Calculated properties

Within SevenNet-0 (machine-learned potential), NbW3 (Immm) (remark: without LO-TO splitting) is found to have a highest zone-center phonon frequency of 186 cm⁻¹. Within DFT (r2SCAN), θ-Al2Cu (I4/mcm) (remark: without LO-TO splitting) is found to have a highest zone-center phonon frequency of 334 cm⁻¹. Within hybrid DFT (HSE06), CuAl2AsS2 (I-4m2) (remark: without LO-TO splitting) is found to have a highest zone-center phonon frequency of 461 cm⁻¹. Within hybrid DFT (HSE06), PtSi<sub>4</sub>C<sub>4</sub>Sn (P3m1) (remark: without LO-TO splitting) is found to have a highest zone-center phonon frequency of 928 cm⁻¹. Within hybrid DFT (HSE06), LaScGe<sub>2</sub>O<sub>7</sub> (C2) (remark: without LO-TO splitting) is found to have a highest zone-center phonon frequency of 865 cm⁻¹. Within MACE-MPA-0 (machine-learned potential), TiVW (P4/nmm) (remark: without LO-TO splitting) is found to have a highest zone-center phonon frequency of 262 cm⁻¹. Within DFT-PBEsol, Hf<sub>2</sub>OS (P6<sub>3</sub>/mmc) (remark: without LO-TO splitting) is found to have a highest zone-center phonon frequency of 377 cm⁻¹. Within DFT (r2SCAN), LaCO<sub>3</sub>F (P-62m) (remark: without LO-TO splitting) is found to have a highest zone-center phonon frequency of 1466 cm⁻¹.